Formula, Symmetry, Functional, Remark, Result
rock-salt SbSc, Fm-3m, HSE06+SOC, -, undoped Seebeck coefficient α at 300 K (scattering rate ∝ DOS) -1 uV/K; undoped Seebeck coefficient α at 600 K (scattering rate ∝ DOS) -2 uV/K; undoped Seebeck coefficient α at 900 K (scattering rate ∝ DOS) -3 uV/K
Al3C3Sc, P6_3/mmc, r2SCAN+SOC, "The undoped crystal's own electrons and holes change the coefficient by 10 μV/K or more up to 10¹⁹ per cm³ at 600 K and up to 10²⁰ at 900 K, and the second set's often at heavier doping and lower temperature too. Those values, of which some even have their sign reversed, hang on the gap, and on giving electrons and holes the same relaxation time. r2SCAN usually makes a gap too narrow. HSE06 gives these bands a gap of 0.74 eV", undoped Seebeck coefficient α at 300 K (scattering rate ∝ DOS) 278 uV/K; undoped Seebeck coefficient α at 600 K (scattering rate ∝ DOS) 146 uV/K; undoped Seebeck coefficient α at 900 K (scattering rate ∝ DOS) 94 uV/K
Ag6O8SSi, I4_1/amd, HSE06+SOC, -, undoped Seebeck coefficient α at 600 K (scattering rate ∝ DOS) -615 uV/K; undoped Seebeck coefficient α at 900 K (scattering rate ∝ DOS) -458 uV/K
CuGeHo, P6_3/mmc, HSE06, -, undoped Seebeck coefficient α at 300 K (scattering rate ∝ DOS) 14 uV/K; undoped Seebeck coefficient α at 600 K (scattering rate ∝ DOS) 23 uV/K; undoped Seebeck coefficient α at 900 K (scattering rate ∝ DOS) 29 uV/K
Ba2Ca3SrTe6, C2/m, r2SCAN+SOC, -, undoped Seebeck coefficient α at 900 K (scattering rate ∝ DOS) -122 uV/K
CuPt-ordered InAs0.5P0.5, R3m, r2SCAN+SOC, "The undoped crystal's own electrons and holes change the coefficient by 10 μV/K or more up to 10¹⁸ per cm³ at 600 K and up to 10¹⁹ at 900 K, and the second set's often at heavier doping and lower temperature too. Those values, of which some even have their sign reversed, hang on the gap, and on giving electrons and holes the same relaxation time. r2SCAN usually makes a gap too narrow. HSE06 gives these bands a gap of 0.74 eV", undoped Seebeck coefficient α at 300 K (scattering rate ∝ DOS) -758 uV/K; undoped Seebeck coefficient α at 600 K (scattering rate ∝ DOS) -362 uV/K; undoped Seebeck coefficient α at 900 K (scattering rate ∝ DOS) -230 uV/K
TaTe4, P4/mcc, r2SCAN+SOC, "The undoped crystal's own electrons and holes change the coefficient by 10 μV/K or more up to 10²¹ per cm³ at 300 K, up to 10²¹ at 600 K and up to 10²¹ at 900 K, and the second set's often at heavier doping and lower temperature too. Those values, of which some even have their sign reversed, hang on the overlap, and on giving electrons and holes the same relaxation time. r2SCAN can close a real gap. HSE06 gives these bands no gap", undoped Seebeck coefficient α at 300 K (scattering rate ∝ DOS) 1 uV/K; undoped Seebeck coefficient α at 600 K (scattering rate ∝ DOS) 0 uV/K; undoped Seebeck coefficient α at 900 K (scattering rate ∝ DOS) 2 uV/K
CaCuSb, P6_3/mmc, r2SCAN+SOC, "The undoped crystal's own electrons and holes change the coefficient by 10 μV/K or more up to 10¹⁹ per cm³ at 300 K, up to 10²⁰ at 600 K and up to 10²⁰ at 900 K, and the second set's often at heavier doping and lower temperature too. Those values, of which some even have their sign reversed, hang on the overlap, and on giving electrons and holes the same relaxation time. r2SCAN can close a real gap. HSE06 gives these bands a gap of 0.11 eV", undoped Seebeck coefficient α at 300 K (scattering rate ∝ DOS) 53 uV/K; undoped Seebeck coefficient α at 600 K (scattering rate ∝ DOS) 37 uV/K; undoped Seebeck coefficient α at 900 K (scattering rate ∝ DOS) 40 uV/K
As4BeGe2Zn, I-4, HSE06+SOC, -, undoped Seebeck coefficient α at 600 K (scattering rate ∝ DOS) -423 uV/K; undoped Seebeck coefficient α at 900 K (scattering rate ∝ DOS) -192 uV/K
NbRhSn, F-43m, HSE06+SOC, -, undoped Seebeck coefficient α at 900 K (scattering rate ∝ DOS) -675 uV/K
La2GeI2, R-3m, HSE06+SOC, -, undoped Seebeck coefficient α at 300 K (scattering rate ∝ DOS) -162 uV/K; undoped Seebeck coefficient α at 600 K (scattering rate ∝ DOS) -401 uV/K; undoped Seebeck coefficient α at 900 K (scattering rate ∝ DOS) -353 uV/K
Ag6S8TaV, P-4m2, HSE06+SOC, -, undoped Seebeck coefficient α at 900 K (scattering rate ∝ DOS) 1039 uV/K
Al2Ca3Ge2, Immm, r2SCAN+SOC, "The undoped crystal's own electrons and holes change the coefficient by 10 μV/K or more up to 10²¹ per cm³ at 300 K, up to 10²¹ at 600 K and up to 10²¹ at 900 K, and the second set's often at heavier doping and lower temperature too. Those values, of which some even have their sign reversed, hang on the overlap, and on giving electrons and holes the same relaxation time. r2SCAN can close a real gap. HSE06 gives these bands no gap", undoped Seebeck coefficient α at 300 K (scattering rate ∝ DOS) -9 uV/K; undoped Seebeck coefficient α at 600 K (scattering rate ∝ DOS) -12 uV/K; undoped Seebeck coefficient α at 900 K (scattering rate ∝ DOS) -9 uV/K
HfTe5, Cmcm, HSE06+SOC, -, undoped Seebeck coefficient α at 300 K (scattering rate ∝ DOS) 72 uV/K; undoped Seebeck coefficient α at 600 K (scattering rate ∝ DOS) 52 uV/K; undoped Seebeck coefficient α at 900 K (scattering rate ∝ DOS) 61 uV/K
Al2AuCuTe4, I-4, HSE06+SOC, -, undoped Seebeck coefficient α at 900 K (scattering rate ∝ DOS) -887 uV/K
GaLiO8Rh4, F-43m, r2SCAN+SOC, "The undoped crystal's own electrons and holes change the coefficient by 10 μV/K or more up to 10¹⁹ per cm³ at 900 K, and the second set's often at heavier doping and lower temperature too. Those values, of which some even have their sign reversed, hang on the gap, and on giving electrons and holes the same relaxation time. r2SCAN usually makes a gap too narrow. HSE06 gives these bands a gap of 2.67 eV; The holes are so heavy that they may hop rather than move in bands, which the calculation assumes", undoped Seebeck coefficient α at 900 K (scattering rate ∝ DOS) -662 uV/K